Calculated properties

[PBEsol] (1 0 0)-oriented monoclinic Sr2Ag2In surface in #15, 20.5 Å slab: calculated bandgap = 0.00 eV
[SevenNet-0 (machine-learned potential)] monoclinic ordered Hf0.5Ti0.5Si in #5: G_Hill = 60.31 GPa, Young's modulus (Voigt–Reuss–Hill average) = 158.7 GPa, energy of mixing ΔE_mix (reference states: TiSi and HfSi, both in space group Cmcm) = 21.87 meV/atom, Poisson's ratio νH in the Hill approximation = 0.316, vL (polycrystal) = 5.552 km s⁻¹, transverse wave speed cT in a polycrystalline solid = 2.880 km s⁻¹
[GW (G0W0@r2SCAN)] trigonal SrBi2O6 in #162, Ru replacing Bi, 12.5% Ru doping: calculated largest energy gap near the Fermi level = 2.165 eV, calculated HOMO-LUMO gap = 2.165 eV; vs experiment: undoped SrBi2O6 (P-31m): optical gap = 2.0 eV (diffuse reflectance)
[r2SCAN+SOC] monoclinic Pt5Ni3Si8 in #6, neutral Pt vacancy (site 1 of 5), 32-atom host supercell: electronic density of states near the Fermi level (within about 0.4 eV) = 0.246 states/eV per atom
[HISS] monoclinic Pt7PdGe2Si6 in #6: electronic density of states near the Fermi level (within about 0.4 eV) = 0.199 states/eV per atom
[HSE06] tetragonal InGa2As2Sb in #119, Mg replacing Ga, 1 in every 10 substituted (remark: doubtful): net spin magnetisation per cell = 0.250 μ_B, highest spin moment of any atom = 0.034 μ_B
[PBEsol] Ru4NiPt3Al8 in I4/mmm: electronic density of states near the Fermi level (within about 0.4 eV) = 0.217 states/eV per atom, energy of mixing ΔE_mix (reference states: RuPtAl2 and RuNiAl2, both in space group P4/mmm) = -0.699 meV/atom
[PET-OMat-S (machine-learned potential)] tetragonal SrAuCuGe2 in #119: V/N = 20.6 Å3/atom
[r2SCAN-L] Yb2PdIr3 in R-3m: electronic density of states near the Fermi level (within about 0.4 eV) = 0.712 states/eV per atom
[r²SCAN] rock-salt SnSe in Fm-3m, Ti substituting for Sn, 1 in 16: net spin magnetisation per cell = 1.942 μ_B, highest spin moment of any atom = 1.539 μ_B
[PET-OMat-S (machine-learned potential)] trigonal TiNb7Al4C4 in #156: incompressibility = 157 GPa
[DD-RSH-CAM] rhombohedral Sr4NiO6 in #167, neutral Ni vacancy, 44-atom host supercell (remark: doubtful): calculated largest energy gap near the Fermi level = 0.828 eV, calculated HOMO-LUMO gap = 0.828 eV, net spin magnetisation per cell = 4 μ_B, highest spin moment of any atom = 1.282 μ_B
[HSE06] tetragonal Mg2Ir5B2As in #127, F replacing B, 1 in every 12 substituted (remark: doubtful): substitution energy E_sub = 1.71 eV
[r²SCAN] (11-20)-oriented rhombohedral Au6CuSn12 surface in #148, 12.1 Å slab: electronic density of states near the Fermi level (within about 0.2 eV) = 0.434 states/eV per atom
[HSE06] Ca2Ni3ZnSi4 in P-4m2: electronic density of states near the Fermi level (within about 0.4 eV) = 0.334 states/eV per atom
[HSE12] trigonal Mg3Y3PdGa2 in #157, Ca replacing Y, 1 in every 9 substituted: electronic density of states near the Fermi level (within about 0.4 eV) = 0.552 states/eV per atom
[PBEsol] Mn9Si2Ge in P-3m1: electronic density of states near the Fermi level (within about 0.4 eV) = 1.128 states/eV per atom, DOS spin polarization near EF = 51.52 %, G_Hill = 77.02 GPa, Young's modulus (Voigt–Reuss–Hill average) = 208.0 GPa, highest spin moment of any atom = 1.633 μ_B, energy of mixing ΔE_mix (reference states: Mn3Ge and Mn3Si, both in space group Pm-3m) = 2.045 meV/atom
[PBEsol] orthorhombic Li3NpO4 in #69, Ca replacing Li (site 1 of 3), 1 in every 12 substituted: lattice parameter a = 6.431 angstrom, b = 8.348 angstrom, cell parameter along the c axis = 12.86 angstrom, avg. dopant–NN distance (6 neighbors) = 2.286 angstrom, per-atom volume change ΔV/V0 = 4.639 %
[HSE06] monoclinic La2GaAl2Si3 in #6: electronic density of states near the Fermi level (within about 0.4 eV) = 0.342 states/eV per atom
[HSE06] AgCu4Al2, (100) film, about 8 Å thick (on the ordered crystal's own axes), with Rh for the outermost Ag: work function = 4.29 eV
[r²SCAN] orthorhombic Hf3Co2Si2Ge in #36: crystal density = 10.65 g/cm3, average distance from each atom to its closest neighbor = 2.439 angstrom, lattice parameter a = 3.824 angstrom, b = 9.962 angstrom, cell parameter along the c axis = 12.81 angstrom, average nearest-neighbor distance around Si (CN = 9) = 2.630 angstrom
[HSE06] Ag5Al in Pmmn, neutral Ag vacancy (site 2 of 3), 24-atom cell, Al-rich (remark: doubtful: it includes the strain energy of another functional's geometry): defect formation energy = 0.72 eV
[HSE06+D3(BJ)] Mo3S2Se4 in Cm, sheet, 2 layers: calculated bandgap = 1.44 eV
[vdW-DF-cx] cubic Cr3Ge in #223, Ga replacing Ge, 1 in every 8 substituted: electronic density of states near the Fermi level (within about 0.4 eV) = 0.754 states/eV per atom